La2O2(O2) (Immm) was studied in DFT (r2SCAN), where its average QTAIM atomic volume of La equals 18.9 Å3 and its average QTAIM atomic volume of O equals 15.3 Å3.

Within DFT (r2SCAN), W-phase YMgZn2 is found to have an average QTAIM atomic volume of Y of 16.6 Å3, an average QTAIM atomic volume of Mg of 6.8 Å3 and an average QTAIM atomic volume of Zn of 27.4 Å3.